Simulation summary

| formula | space group | system | theory | remark | activation energy for migration in the (100) plane neglecting zero-point energy [eV] | diffusion barrier in the (100) plane with r2SCAN zero-point correction [eV] |
|---|---|---|---|---|---|---|
| iridium monosilicide | Pnma | interstitial C (C_i) diffusion | RPBE on rescaled r²SCAN geometries | not checked against measurements | 1.42 | 1.40 |